Computed values

UPTe (space group I4/mmm), (100) surface, 4.0 Å film / GGA-PBEsol / density of states within about 0.2 eV of the Fermi level: 2.366 states/eV per atom / spin polarisation near the Fermi level: 94.50 % / largest spin moment on one atom: 1.987 μB
Ni$_{2}$PdGe$_{4}$ (space group R$\bar{3}$m), V$_\text{Ge}^{×}$ defect (10-fold site), 28-atom cell, μ$_{i}$ = μ$_{i}$(pure element) / HSE06 (remark: doubtful: it includes the strain energy of another functional's geometry) / defect formation energy: 1.1 eV
1T-niobium disulfide, Pd$_\text{Nb}$ defect, 1 in every 9 substituted / rVV10 / density of states within about 0.4 eV of the Fermi level: 0.554 states/eV per atom
Ag$_{2}$GeS$_{2}$Te (space group Imm2), (010) slab, d$_{slab}$ = 5.9 Å / r²SCAN+D3(BJ) / ionization energy: 5.1 eV